PBEsol+DMFT at 600 K with U = 5.7 eV gives CrKO$_2$ (space group R-3m, no. 166) (u: 5.7, double counting: following, kelvin: 600) a magnetic ions' share of the states at the poorer edge of the gap by DMFT, taken as 0 if there is no gap or a wide band sets it of 79 %.